{"compound": "TiAl (titanium monoaluminide)", "space_group": "P4/mmm", "system": "B at a vacancy trap on the Ti sublattice, B adjacent to 4 Ti and 8 Al", "method": "RPBE on rescaled r²SCAN geometries", "remark": "not checked against measurements; run without spin, though r2SCAN would give the crystal moments", "E_b of interstitial B to the vacancy (no ZPE, E_b > 0 for attraction) [eV]": 0.13}
{"compound": "RhSi (rhodium monosilicide)", "space_group": "Pnma", "system": "B at a vacancy trap on the Si sublattice, B adjacent to 6 Rh and 2 Si", "method": "PBEsol on rescaled r²SCAN geometries", "remark": "not checked against measurements", "E_b of interstitial B to the vacancy (no ZPE, E_b > 0 for attraction) [eV]": 2.62, "B–vacancy binding energy (relative to interstitial B, positive for attraction, with r2SCAN ZPE correction) [eV]": 2.66}